Simulation summary

formula; space group; method; DOS at EF [per eV per atom]
AlB2-type yttrium diboride; -; r2SCAN meta-GGA; 0.28
CaMo2B6; Immm, No. 71; r2SCAN meta-GGA; 0.33
Mg4PdPt; C2/m, No. 12; r2SCAN meta-GGA; 0.32
Ba2Pd4Sn3Sb; P-4m2, No. 115; r2SCAN meta-GGA; 0.53
TiPt2Au; P4/mmm, No. 123; r2SCAN meta-GGA; 0.39
MnRh4Al3; Pmmm, No. 47; r2SCAN meta-GGA; 0.20
Zr6PtSe2; P-62m, No. 189; r2SCAN meta-GGA; 0.41
YTi2Co9; R-3m; r2SCAN meta-GGA; 1.05